antipolar orthorhombic (Pbca) Hf0.5Zr0.5O2 with La on 6.25% of the cation sites and compensating vacancies on 1.56% of the O sites, clamped to the polar phase's (111) plane at +3% biaxial strain, in its own lowest orientation, one quasi-random Hf15Zr15La2O63 cell by r2SCAN meta-GGA (remark: not checked against measurements) → smallest pseudocubic lattice constant 5.151 Å, pseudocubic lattice parameter bpc, with apc ≤ bpc ≤ cpc 5.162 Å, longest pseudocubic axis 5.335 Å
TiSi2 (space group Cmcm, #63), freestanding NW (wire axis ∥ [100], D = 0.55 nm), 6 atoms per repeat, as Ti2Si4 by PBEsol on rescaled r²SCAN geometries → N(EF) 0.657 states/(eV atom)
Ruddlesden-Popper phase Ca2TiO4, (001) film at 0% biaxial strain, space group Pbca, the ideal Ruddlesden-Popper cell's axes a ≤ b, single domain at 0 K and fixed strain by r²SCAN+rVV10 with PBEsol's Born charges and ε∞ (remark: this method missed its lab check) → directionally averaged static relative permittivity εr 54.2, out-of-plane ε(0) 18.1, static dielectric constant ε0 in the a direction 72.2, εb(0) 72.2, static dielectric constant along c 18.1
gas-phase reaction MoO2(acac)2 + NH3 → MoO2(NH2)(acac) + Hacac, acac: acetylacetonato by CCSD(T)//ωB97M-V (remark: not checked against measurements; the saddle lies below the separated products; the barrier from the reactants' complex may be much higher) → Δ‡H (one step, 298 K, from separated reactants) 25.9 kJ mol⁻¹
amorphous Ta2O5 with 4.7 OH per 100 Å² of surface, tetrakis(dimethylamido)hafnium adsorbed on a full inhibitor layer of acetylacetone (enol) (bound by Hacac + OH* → C5H7O2* + H2O; 3.1 per nm²), 1.27 nm² cell by transition-state theory on optB88-vdW//r²SCAN+rVV10 (remark: not checked against measurements; one patch of a glass that a learned potential made; the slab has a lower form; with estimated vibrations) → Arrhenius desorption activation energy of the intact molecule at 250 °C 1.01 eV, log10[k_des,mol (s⁻¹)] at 150 °C 7.0, log10[k_des,mol (s⁻¹)] at 250 °C 9.3, log10[k_des,mol (s⁻¹)] at 350 °C 10.9
gas-phase dissociative electron attachment e⁻ + HfCl3(OPh) → HfCl3 + OPh⁻ by B2GP-PLYP-D3(BJ)//ωB97X-D3(BJ) (remark: not checked against measurements) → thermodynamic threshold energy at 0 K 2.49 eV
(0001)-oriented α-Al2O3 with a hydroxylated surface (15.3 bridging OH sites/nm²), band of the Mo-Cl stretch of Cl bonded to Mo (2 modes per cell) at the reacting site after the step O-H* + MoCl5 → O-MoCl4* + HCl, 1.4 nm² cell by r²SCAN+rVV10 (remark: the product may have lower forms; less sure, as it couples to atoms that were held) → participation of the named motion in the band 58 %
surface-bound Al(C2H5)3Br on aluminum-terminated Al3Ta(110) by rev-vdW-DF2 (remark: this method missed its lab check) → formation energy taking Al(s), HBr(g), CH4(g) and H2(g) as the reference states 1.63 eV
AlB2-type NbB2 (space group P6/mmm), r2SCAN structure by LAK + Boltzmann transport with a constant relaxation time (remark: the same calculation in r2SCAN missed its lab check on Hall coefficients for a constant mean free path) → normal Hall coefficient at 295 K (low field along a, negative for n-type conduction) -1.29 ×10⁻¹⁰ m³/C, 295 K low-field ordinary Hall coefficient (B along c, electrons negative, holes positive) -0.834 ×10⁻¹⁰ m³/C, ordinary Hall coefficient R0 in the weak-field limit at 295 K, averaged over directions (negative for electron-like carriers) -1.14 ×10⁻¹⁰ m³/C
gas-phase ion-pair formation e⁻ + Ru(EtCp)Et → Ru(EtCp)⁺ + C2H5⁻ + e⁻ by r²SCAN-D4//ωB97X-D3(BJ) (remark: not checked against measurements) → thermodynamic threshold energy at 0 K 9.06 eV
gas-phase reaction Si(CH3)3(NHSi(CH3)3) + Si(CH3)(OSiH3)3 → Si(CH3)4 + Si(CH3)3(NHSi(OSiH3)3), second reactant: a molecular model of a methyl; surface modeled: a low-k organosilicate by transition-state theory with Eckart tunneling on PBE0-D3(BJ)//ωB97X-D3(BJ) (remark: not checked against measurements) → log10 k at 100 °C (high-pressure limit, k in cm³ molecule⁻¹ s⁻¹) -51.9, log10 k at 200 °C (high-pressure limit, k in cm³ molecule⁻¹ s⁻¹) -44.9, log10 k at 300 °C (high-pressure limit, k in cm³ molecule⁻¹ s⁻¹) -40.4, log10 k at 400 °C (high-pressure limit, k in cm³ molecule⁻¹ s⁻¹) -37.1
zinc-blende AlP (space group F-43m), Ga on Al's site, neutral, 1e20 defects/cm³ by HSE06 (partly with r²SCAN force constants) + T-matrix and Boltzmann transport (remark: the same calculation in r2SCAN missed its lab check) → lattice contribution to thermal conductivity at room temperature including boundary scattering with Lb = 20 nm 11.9 W/(m K), lattice contribution to thermal conductivity at room temperature including boundary scattering with Lb = 100 nm 25.1 W/(m K), lattice contribution to thermal conductivity at room temperature including boundary scattering with Lb = 1000 nm 43.3 W/(m K)
Cr(CO)6 adsorbed on silicon (100)-(2×1) with one OH and one H on every dimer, the OH groups lined up on the same side of the row, coverage 0.85 per nm², intact by r²SCAN+rVV10 (remark: the clean slab may have lower forms; some Bader basins are ill defined) → Bader charge on the adsorbate (net, positive for electron loss) -0.04 e
amorphous InGaZnO4, Ga atom (bonded to 4 O; 3.03 Å from the defect) at interstitial H (charge -1; as H on metal; nearest metals In at 1.8 Å, In at 2.0 Å, Ga at 3.0 Å, Ga at 3.0 Å and In at 3.1 Å) by r2SCAN meta-GGA (remark: not checked against measurements; a learned potential made the glass; usually not the lowest form at this charge; includes a lasting rearrangement of the glass; without the cell's charged background, about 0.2 eV higher per unit of positive charge; with the core hole its sign may differ) → Ga 1s binding energy shift without final-state effects, relative to the Ga average in the defect-free film -0.37 eV, initial-state ΔBE(Ga 1s) vs. the same atom without the defect -0.19 eV
diamond-cubic Ge (space group Fd-3m), Ta on Ge's site, net spin 1 μB at charge 0 and 2 μB at charge -1 by HISS (remark: such barriers missed their lab check, and real ones can be far lower) → classical e⁻ capture barrier (CCD curve crossing, q_initial = 0) 2.35 eV, ΔEb for e⁻ capture (Marcus), initial charge state 0 2.31 eV, Marcus-theory energy barrier to hole capture, initial charge -1 1.57 eV
an isolated pair of neutral Li and Br atoms, lowest electronic state found, spin-unrestricted by scalar-relativistic r²SCAN → number of unpaired electrons (nα − nβ) at r = 0.1 Å 2, number of unpaired electrons (nα − nβ) at r = 0.2 Å 0.00, number of unpaired electrons (nα − nβ) at r = 0.25 Å 0.00, number of unpaired electrons (nα − nβ) at r = 0.3 Å 0.00, number of unpaired electrons (nα − nβ) at r = 0.35 Å 0.00, number of unpaired electrons (nα − nβ) at r = 0.4 Å 0.00